Within PBEsol on r²SCAN geometries, substitutional boron on an tungsten site in a-W<sub>36</sub>Si<sub>14</sub>N<sub>50</sub> (avg. over sites) (remark: not checked against measurements; a learned potential made the glass; some hops don't start from their lowest state; some hops differ from the host atom's; only 2 sites gave a value; sites were chosen for an easy hop of the host's atom) is found to have a binding energy to a neighbouring W vacancy (positive if they attract) of -0.07 eV and an activation energy of the vacancy hop relative to W's own (barrier difference less binding) of -0.64 eV.

V on W's site in amorphous W2C (mean over sites) was studied in RPBE on r²SCAN geometries (remark: not checked against measurements; a learned potential made the glass; sites were chosen for an easy hop of the host's atom), where its binding energy to a neighbouring W vacancy (positive if they attract) equals -0.12 eV, its barrier to hop into a neighbouring W vacancy equals 0.65 eV and its activation energy of the vacancy hop relative to W's own (barrier difference less binding) equals -0.04 eV.